Calculated properties

HSE06 run on monoclinic ZrO2 (space group P21/c), Cd on Zr's site, charge -1, spin 1/2, about C1 symmetry, nucleus: Zr with 7 O at 2.06 to 2.29 Å, 2.15 Å from the atom with the most spin (remark: this charge is never the stable one; the isotropic part is numerically unsure by about 3 MHz; the isotropic part lacks core polarization) finished: isotropic ⁹¹Zr hyperfine coupling a = 10.4 MHz
HSE06-D3(BJ)//r2SCAN+rVV10 run on (2×1)-reconstructed Si(100) carrying one Cl on every dimer atom, etch step (*Si)2(*SiCl)CCl + Cl(g) → (*Si)(*SiCl)CCl2 + *Si• (Cl• breaking the C-Si back bond, from the C side; C in place of the reacting Si atom), surface area of 1.18 nm² per cell (remark: not checked against measurements; without the halogen atom's spin-orbit coupling) finished: adsorption energy before reaction (negative if bound) = -0.26 eV